Crystal  Symmetry  System  Method  Remark  Result
GaIn₅Te₂Se₄  -  ultrathin sheet, -1.5% biaxial strain in its plane  LAK  doubtful  CBM depth below vacuum 3.82 eV
Zn6S3Te2Se  P31m  -  DFT-PBE  -  calculated density 4.802 g/cm³; average nearest-neighbor distance 2.426 Å; lattice parameter a 7.023 Å; unit-cell parameter c 6.661 Å; ⟨d_NN⟩ (Zn site, 4-fold coordination) 2.492 Å
SbB₅N₆  P-6m2  -  RPBE  -  D(E) averaged from about 0.4 eV below to about 0.4 eV above E_F 0.155 states/eV per atom
ordered AsSbSe₀.₅Te₂.₅  Cm  -  DFT-PBEsol  -  ⟨d_NN⟩ (As site, 6-fold coordination) 2.922 Å
brannerite-type thorium titanate  -  +2% uniaxial strain along [001]  HSE03  -  calculated band gap 4.41 eV
Ti₂SrPbO₆  Fm-3m  -  MACE-MPA-0+D3(BJ) (machine-learned potential)  -  average volume per atom 12.2 Å^3/atom
ordered CuReP₀.₅As₀.₅  P4mm  on the lattice of Cu2Mn2PAs  DFT-PBEsol  -  calculated band gap 0.00 eV
ordered Ga₀.₅Al₀.₅As₀.₅Sb₀.₅  P3m1  +1.6% uniaxial strain along [0001], other dimensions held  DFT-PBE  -  wavenumber of the lowest-lying optical phonon at the Brillouin zone centre (negative if imaginary) 54.50 cm^-1
1T-tin diselenide  P-3m1  -  PBE+D3(BJ)  without LO-TO splitting  highest phonon wavenumber at q = 0 (without LO–TO splitting) 240 cm^-1
PdPtSe₂S₂  P-1  -3% uniaxial strain along [001]  PBE0@PBE  -  calculated band gap 1.36 eV
monoclinic Nb₆C₅  C2/m  -  LAK  -  D(E) averaged from about 0.4 eV below to about 0.4 eV above E_F 0.334 states/eV per atom
LiInTe  Pnma  -  HSE06@PBE  -  calculated E_g^dir 1.286 eV
HfReS2Se2  P3m1  -  DFT-r2SCAN  -  D(E) averaged from about 0.4 eV below to about 0.4 eV above E_F 0.387 states/eV per atom
Cd2Co3O5  I-4m2  -  DFT-PBE  doubtful: it includes the strain energy of another functional's geometry  formation energy per atom -0.74 eV/atom
manganese telluride (MnTe)  P6₃/mmc  at 6 GPa  DFT-PBEsol  -  magnetic moment 0.00 Bohr magnetons per atom
Cu₂Al₃  P-3m1  -  DFT-PBEsol  doubtful: it includes the strain energy of another functional's geometry  formation energy per atom -0.17 eV/atom